Calculated properties

Cr₂B₃ (Cmcm), wavelength: 450, thickness: 10 | PBEsol, from the optical spectrum | ħω_p (Drude) 4.17 eV
HfNi2Si2 (I4/mmm) | r²SCAN, from the optical spectrum | ħω_p (Drude) 5.49 eV
K₃RhGe (P4/nmm) | r²SCAN, from the optical spectrum | ħω_p (Drude) 3.17 eV
SrNiSn₂ (Cmcm) | r²SCAN, from the optical spectrum | ħω_p (Drude) 4.38 eV
Pd₂CdIn₂ (P-3m1), wavelength: 633, thickness: 10 | PBEsol, from the optical spectrum | ħω_p (Drude) 6.58 eV
ScPt (Cmcm) | r²SCAN, from the optical spectrum | ħω_p (Drude) 4.94 eV
Sb₅Te₄ (P-3m1) | r²SCAN, from the optical spectrum | ħω_p (Drude) 4.07 eV
SrYPt (Pnma) | r²SCAN, from the optical spectrum | ħω_p (Drude) 2.27 eV
Na₃Be₄As₄ (P-6m2), wavelength: 1550, thickness: 10 | PBE, from the optical spectrum | ħω_p (Drude) 2.64 eV
Pd₄HgIn₃ (P4/mmm), wavelength: 800, thickness: 10 | PBEsol, from the optical spectrum | ħω_p (Drude) 6.92 eV
zinc carbide (P-3m1), wavelength: 633, thickness: 10 | r²SCAN, from the optical spectrum | ħω_p (Drude) 5.18 eV
Zn₃F₇ (Cmmm), wavelength: 633, thickness: 10 | PBEsol, from the optical spectrum | ħω_p (Drude) 2.02 eV
Mg2PdIn2 (P4/mmm) | r²SCAN+rVV10, from the optical spectrum | ħω_p (Drude) 6.70 eV
AgBaO2 (P4/mmm) | r²SCAN+rVV10, from the optical spectrum | ħω_p (Drude) 4.31 eV
Nb₃Mo₃SnSi (R3) | r²SCAN+rVV10, from the optical spectrum | ħω_p (Drude) 3.03 eV
Ni3In2Se2 (R-3m) | r²SCAN+rVV10, from the optical spectrum | ħω_p (Drude) 3.27 eV
ScSiH (Cmcm) | r²SCAN+rVV10, from the optical spectrum | ħω_p (Drude) 3.56 eV
Zr₃CTe (Cmcm), wavelength: 633, thickness: 10 | PBEsol, from the optical spectrum | ħω_p (Drude) 2.64 eV
Zr2P3S (P4mm), wavelength: 633, thickness: 10 | r²SCAN+rVV10, from the optical spectrum | ħω_p (Drude) 4.91 eV
LiNiAl₂ (Fm-3m) | r²SCAN, from the optical spectrum | ħω_p (Drude) 6.93 eV
Sc₂Sb (P4/nmm) | r²SCAN, from the optical spectrum | ħω_p (Drude) 2.92 eV
NaY₄Se₅ (R-3m) | r²SCAN+rVV10, from the optical spectrum | ħω_p (Drude) 3.95 eV
Cs₇AuC₅₈ (P2/m), wavelength: 633, thickness: 10 | r²SCAN, from the optical spectrum | ħω_p (Drude) 2.56 eV
Au₃InSb₂ (P-62m) | r²SCAN+rVV10, from the optical spectrum | ħω_p (Drude) 4.66 eV